DFT (r2SCAN) gives LaPd2Zn10 in Fmmm an ε″ (interband, 3 eV) of 8.8 and an ε″ (interband, 5 eV) of 6.3. DFT (r2SCAN) predicts that Y6PtAs2Se3 in No. 12 has an ε″ (interband, 0.5 eV) of 50, an ε″ (interband, 0.75 eV) of 25, an ε″ (interband, 1 eV) of 14, an ε″ (interband, 1.25 eV) of 9.6, an ε″ (interband, 1.5 eV) of 6.2 and an ε″ (interband, 2 eV) of 4.6. DFT (r2SCAN) predicts that Sr3Zn2Al4 in No. 12 has an ε″ (interband, 3 eV) of 12 and an ε″ (interband, 5 eV) of 3.7. DFT (r2SCAN) predicts that TaZn5 in No. 65 has an ε″ (interband, 3 eV) of 18 and an ε″ (interband, 5 eV) of 14. DFT (r2SCAN) predicts that rock salt ScAs in No. 225 has an ε″ (interband, 3 eV) of 12 and an ε″ (interband, 5 eV) of 8.2. r²SCAN+rVV10 predicts that Ba3Sn2Bi3 in C2/m has an ε″ (interband, 3 eV) of 12 and an ε″ (interband, 5 eV) of 6.2. DFT (r2SCAN) gives Ce2WMoN6 in No. 14 an ε″ (interband, 3 eV) of 11 and an ε″ (interband, 5 eV) of 7.1. DFT (r2SCAN) gives Ta3InB2 in No. 194 an ε″ (interband, 3 eV) of 17 and an ε″ (interband, 5 eV) of 12. DFT (r2SCAN) predicts that DyPdSb in No. 186 has an ε″ (interband, 0.5 eV) of 9.3, an ε″ (interband, 0.75 eV) of 13, an ε″ (interband, 1 eV) of 11, an ε″ (interband, 1.25 eV) of 9.6, an ε″ (interband, 1.5 eV) of 8.5 and an ε″ (interband, 2 eV) of 13. DFT (r2SCAN) predicts that NiPd3Si4 in P21/m has an ε″ (interband, 3 eV) of 14 and an ε″ (interband, 5 eV) of 9.8. DFT (r2SCAN) predicts that Sc2Cu6Al in No. 164 has an ε″ (interband, 0.5 eV) of 107, an ε″ (interband, 0.75 eV) of 70, an ε″ (interband, 1 eV) of 51, an ε″ (interband, 1.25 eV) of 37, an ε″ (interband, 1.5 eV) of 21 and an ε″ (interband, 2 eV) of 11. DFT (r2SCAN) predicts that LaMgNi8B2 in P6/mmm has an ε″ (interband, 3 eV) of 10 and an ε″ (interband, 5 eV) of 8.3. DFT (r2SCAN) predicts that ScMgAuSn in Pmmm has an ε″ (interband, 0.5 eV) of 40, an ε″ (interband, 0.75 eV) of 27, an ε″ (interband, 1 eV) of 21, an ε″ (interband, 1.25 eV) of 17, an ε″ (interband, 1.5 eV) of 19 and an ε″ (interband, 2 eV) of 21. DFT (r2SCAN) gives CaMg4Cu2 in No. 136 an ε″ (interband, 0.5 eV) of 107, an ε″ (interband, 0.75 eV) of 74, an ε″ (interband, 1 eV) of 48, an ε″ (interband, 1.25 eV) of 27, an ε″ (interband, 1.5 eV) of 24 and an ε″ (interband, 2 eV) of 12. DFT (r2SCAN) predicts that Mg4Rh7As6 in No. 229 has an ε″ (interband, 3 eV) of 15 and an ε″ (interband, 5 eV) of 6.8. DFT (r2SCAN) predicts that Pd9PtBi2 in No. 123 has an ε″ (interband, 0.5 eV) of 117, an ε″ (interband, 0.75 eV) of 73, an ε″ (interband, 1 eV) of 63, an ε″ (interband, 1.25 eV) of 50, an ε″ (interband, 1.5 eV) of 35 and an ε″ (interband, 2 eV) of 28. DFT (r2SCAN) gives La4CoNi in No. 11 an ε″ (interband, 0.5 eV) of 66, an ε″ (interband, 0.75 eV) of 52, an ε″ (interband, 1 eV) of 47, an ε″ (interband, 1.25 eV) of 32, an ε″ (interband, 1.5 eV) of 28 and an ε″ (interband, 2 eV) of 21. r²SCAN+rVV10 gives CsTl2TeSe in P21/m an ε″ (interband, 3 eV) of 5.2 and an ε″ (interband, 5 eV) of 7.7. DFT (r2SCAN) predicts that Tb3Ni6Ga2 in Im-3m has an ε″ (interband, 3 eV) of 11 and an ε″ (interband, 5 eV) of 7.2. DFT (r2SCAN) predicts that Ag4Te3S8 in No. 166 has an ε″ (interband, 3 eV) of 18 and an ε″ (interband, 5 eV) of 6.5. DFT (r2SCAN) predicts that Li3Pd2Sn in No. 70 has an ε″ (interband, 3 eV) of 7.5 and an ε″ (interband, 5 eV) of 5.4. DFT (r2SCAN) gives MgRu2As2 in No. 139 an ε″ (interband, 3 eV) of 12 and an ε″ (interband, 5 eV) of 12. DFT (r2SCAN) predicts that BaCu5As3 in No. 63 has an ε″ (interband, 3 eV) of 14 and an ε″ (interband, 5 eV) of 7.8. DFT (r2SCAN) predicts that TaNi5Zn4 in No. 123 has an ε″ (interband, 0.5 eV) of 84, an ε″ (interband, 0.75 eV) of 48, an ε″ (interband, 1 eV) of 33, an ε″ (interband, 1.25 eV) of 24, an ε″ (interband, 1.5 eV) of 22 and an ε″ (interband, 2 eV) of 16. DFT (r2SCAN) gives Sr2Ag3 in No. 63 an ε″ (interband, 0.5 eV) of 49, an ε″ (interband, 0.75 eV) of 26, an ε″ (interband, 1 eV) of 22, an ε″ (interband, 1.25 eV) of 23, an ε″ (interband, 1.5 eV) of 16 and an ε″ (interband, 2 eV) of 10. DFT (r2SCAN) gives V2Rh3Ir3 in Pmmm an ε″ (interband, 3 eV) of 23 and an ε″ (interband, 5 eV) of 7.7. DFT (r2SCAN) gives CaZrIr2 in No. 123 an ε″ (interband, 3 eV) of 10 and an ε″ (interband, 5 eV) of 15. DFT (r2SCAN) gives Sc2SbP in P63/mmc an ε″ (interband, 0.5 eV) of 15, an ε″ (interband, 0.75 eV) of 15, an ε″ (interband, 1 eV) of 13, an ε″ (interband, 1.25 eV) of 9.8, an ε″ (interband, 1.5 eV) of 9.3 and an ε″ (interband, 2 eV) of 12. DFT (r2SCAN) gives YPtAl4 in No. 63 an ε″ (interband, 0.5 eV) of 50, an ε″ (interband, 0.75 eV) of 37, an ε″ (interband, 1 eV) of 30, an ε″ (interband, 1.25 eV) of 31, an ε″ (interband, 1.5 eV) of 30 and an ε″ (interband, 2 eV) of 23. r²SCAN+rVV10 predicts that Cs2Pb2PaS6 in No. 12 has an ε″ (interband, 3 eV) of 4.1 and an ε″ (interband, 5 eV) of 11. DFT (r2SCAN) predicts that Zn3Ga2Sn in C2/m has an ε″ (interband, 3 eV) of 12 and an ε″ (interband, 5 eV) of 2.3. r²SCAN+rVV10 gives BaScBi in No. 139 an ε″ (interband, 0.5 eV) of 18, an ε″ (interband, 0.75 eV) of 14, an ε″ (interband, 1 eV) of 9.6, an ε″ (interband, 1.25 eV) of 8.0, an ε″ (interband, 1.5 eV) of 6.9 and an ε″ (interband, 2 eV) of 9.6.